- 4H-silicon carbide, O–S complex (Oᵢ–S_{C}), 4H polytype, charge 0, Cs symmetry, local vibrational mode: the 2nd highest of 2, in a phonon gap: DFT (r2SCAN) (remark: its lab check passed, but had no case like this; the structure may be metastable in r2SCAN) harmonic vibrational wavenumber 696 cm-1, ¹⁸O-labelled mode wavenumber in the harmonic approximation (label replacing the ¹⁶O of the defect) 686 cm-1
- bare silicon (001) surface with a 2×1 reconstruction, band of the scissor of SiH2 bonded to C and Si (mixed with the antisymmetric deformation of SiH3 bonded to Si; one mode per cell) at the reacting site after the step Si2H6(g) → Si2H5* + H* (at the two atoms of one dimer (bare Si and bare C)), 2.4 nm² cell: rev-vdW-DF2 (remark: the product may have lower forms) ω_harm 870 cm-1
- amorphous SiO2 with 4.1 OH per nm², band of the O-H stretch of hydrogen-bonded OH bonded to Si (the 3rd highest in wavenumber of 3 such; one mode per cell) at the reacting site after the step O-H* + SiMe2(NMe2)2 → O-SiMe(NMe2)2* + CH4, 1.5 nm² cell: rev-vdW-DF2 (remark: such values missed their lab check in r2SCAN+rVV10; one small patch, and a learned potential made the glass; the product may have lower forms) ω_harm 2549 cm-1
- β-Si₃N₄(0001) with surface densities of 6.0 nm⁻² for NH₂ and 6.0 nm⁻² for NH, band of the antisymmetric deformation of CH3 bonded to C (mixed with the umbrella of CH3 bonded to O; antisymmetric deformation of CH3 bonded to O; 5 modes per cell) at the reacting site after the step N-H* + Hf(MeCp)2Me(OMe) → N-Hf(MeCp)2(OMe)* + CH4, 1.5 nm² cell: DFT-PBEsol (remark: such values missed their lab check in r2SCAN+rVV10; the product may have lower forms) intensity-weighted band center in the harmonic approximation 1407 cm-1
- NH₂/H-terminated AlN(101̄0) (one NH₂ on each surface Al, one H on each surface N), band of the symmetric N-C stretch of CH3 bonded to N (mixed with the rock of CH3 bonded to N; 3 modes per cell) at the reacting site after the step N-H* + Hf(NMe2)4 → N-Hf(NMe2)3* + HNMe2, 0.9 nm² cell: DFT-PBEsol (remark: the product may have lower forms) intensity-weighted band center in the harmonic approximation 963 cm-1
- Si2N2O (Cmc21), vacancy of O next to interstitial H, charge -2, C1 symmetry, local vibrational mode: the only one, mainly a stretch of Si-H: HSE06 at r²SCAN's lattice harmonic vibrational wavenumber 1831 cm-1
- monoclinic hafnium oxide (P2₁/c), N–In complex (N_{O}–In_{Hf}), charge +3, at a 3-fold site of O, C1 symmetry, local vibrational mode: the 2nd highest of 2, an asymmetric O-N-O stretch: HSE06 at r²SCAN's lattice (remark: its lab check passed, but had no case like this) harmonic vibrational wavenumber 1017 cm-1
- bare Ru(0001), band of the umbrella of CH3 bonded to N (mixed with the antisymmetric deformation of CH3 bonded to N; 7 modes per cell) at the reacting site after the step Hf(NMe2)4 → Hf(NMe2)3* + NMe2*, 1.0 nm² cell: r²SCAN+rVV10 (remark: such values missed their lab check in r2SCAN+rVV10; the product may have lower forms) intensity-weighted band center in the harmonic approximation 1438 cm-1, harmonic wavenumber after deuteration (H → D) 1081 cm-1